compound; case; theory; remark; Et − Ev (+2/+1), a-InGaZnO₄ [eV]
Ga vacancy with 3 added H near the amorphous Al₂O₃/amorphous InGaZnO₄ interface; depth in a-InGaZnO₄ = 2.2 Å, relative to interface 1; TASK; "one site in one model; a metastable level in HSE06; the glass itself may hold the carrier; includes a wider rearrangement of the stack; the same calculation in HSE06 missed its lab check"; 0.58
near-interface C_O plus H in an a-SiO₂/a-InGaZnO₄ stack; depth in a-InGaZnO₄ = 2.5 Å, relative to interface 2; DFT-r2SCAN; "one site in one model; a metastable level in HSE06; the glass itself may hold the carrier; includes a wider rearrangement of the stack; an unsure charge correction; its depth differs with its charge; the same calculation in HSE06 missed its lab check"; 1.20